Calculated properties

formula  case  method  remark  energy of the transition state relative to the gas-phase reactant [eV]
reaction Ir(cod)(Cp)* → Ir(cyclo[CCHCHCHCH])(cod)* + H* on Ir(211) precovered with 5.5 H per nm²  1.82 nm² cell, cod: 1,5-cyclooctadiene  rev-vdW-DF2  this method missed its lab check on clean surfaces' barriers; the barrier may be far too high, as the path may not begin at the reactant's lowest pose  -1.88
the reaction CH3CH2I* → CH3CHI* + H* on Rh(111) precovered with 1.9 (Cp) per nm²  1.57 nm² cell  RPBE//rev-vdW-DF2  any barrier to entering the layer is left out; only an estimate, as no saddle converged; a reactant or product has no intact minimum; further bonds break past the saddle  0.79
MoOCl4(ads) → MoCl4(ads) + O(ads) on Mo(110) at a NH precoverage of 5.3 nm⁻²  in-plane cell area 1.12 nm²  rev-vdW-DF2  this method missed its lab check on clean surfaces' barriers; the layer rearranges into a higher form than its reference, and a lower one may exist; any barrier to entering the layer is left out  -5.61
surface reaction CH3CH2OH* → CH3CH2O* + H* on the (0001) face of ruthenium at an initial methylcyclopentadienyl (MeCp) coverage of 1.9 nm⁻²  in-plane cell area 1.59 nm²  r²SCAN+rVV10//rev-vdW-DF2  the same calculation in rev-vdW-DF2 missed its lab check on clean surfaces' barriers; any barrier to entering the layer is left out  -0.34
H loss from adsorbed SiH3Cl to give SiH2Cl* and H* on Ni/Si-terminated NiSi(111) with 7.8 atoms/nm² of predeposited Ni  in-plane cell area 1.16 nm²  rev-vdW-DF2  this method missed its lab check on clean surfaces' barriers; the saddle is mainly another motion than the bond's breaking  -1.50
the reaction Si3H8* → SiH3SiHSiH3* + H* on Si-terminated C54-TiSi2(111) precovered with 5.9 I per nm²  1.36 nm² cell  RPBE//rev-vdW-DF2  the layer has a lower arrangement that the search missed  2.24
WCl6* dissociation to WCl5* + Cl* on the (112) face of Si-terminated tetragonal WSi2 carrying 3.2 N(CH3)2 per nm²  in-plane cell area 1.24 nm²  rev-vdW-DF2  this method missed its lab check on clean surfaces' barriers; any barrier to entering the layer is left out  -2.06